Nb2CaO4 in Pbcm was studied in r2SCAN meta-GGA, where its density ρ equals 5.47 g cm⁻³, its signed distance to the hull of all other phases (positive above) equals 17 meV per atom and its cohesive energy Ec equals 6.67 eV per atom.
Within r2SCAN+rVV10, WSb2 in C2/m is found to have an incompressibility of 126 GPa.
Within r2SCAN+D4, Y3N2F2 in Cmcm is found to have a spectral width of the hyperbolic region of 0.42 eV, a chroma of 13, a lightness in CIE L*a*b* colour space of 38, a CIELAB a* of 9, a b* of -10 and a minimum ħω_p over polarizations of 0.99 eV.
rock-salt LaP in Fm-3m was studied in r2SCAN+rVV10, where its shear modulus of elasticity equals 49 GPa and its Young modulus equals 121 GPa.
Within r2SCAN meta-GGA, Ti3ScN3 in Pm-3m is found to have a volume of 11.4 Å³ per atom.
the Al3MgNOF12 (31-1) surface in Cm was studied in r2SCAN+rVV10 (remark: may be polar), where its γ_surf equals 0.75 J/m^2.
Within r2SCAN meta-GGA, the BiYO3 (01-12) surface in R3c is found to have a γ_surf of 0.77 J/m^2.
Within r2SCAN+rVV10, NbInO3 in R-3 is found to have a density ρ of 5.05 g cm⁻³, a signed distance to the hull of all other phases (positive above) of 87 meV per atom and a cohesive energy Ec of 5.90 eV per atom.